amorphous SiO2 surface with OH at an areal density of 4.1 nm⁻², O atom (in a molecule with no bond to the surface; bonded to C and Si) of intact adsorbed Si(nPr)(OMe)3, coverage 0.69 × 10¹⁴ cm⁻² by PBEsol ΔSCF on r²SCAN+rVV10 geometries (remark: its lab check passed, but had no case like this; one small patch, and a learned potential made the glass; the surface is metastable, as it has a lower form) → O 1s binding energy (referenced to the vacuum level of the adsorbate-free surface, calibrated to one measured line) 537.95 eV, O 1s core-level shift with respect to the substrate line -0.21 eV